InLiF4 (space group Pbcn, no. 60) by hybrid DFT (HSE06) => calculated band gap 6.69 eV
InCa2RbCl6 (space group P2_1/m, no. 11) by HSE06+D3 => calculated band gap 4.78 eV
CaGeTe2 (space group Fd-3m, no. 227) by r2SCAN+rVV10 => calculated band gap 2.01 eV
D03 Fe3Ge by DFT (PBE) => calculated band gap 0.00 eV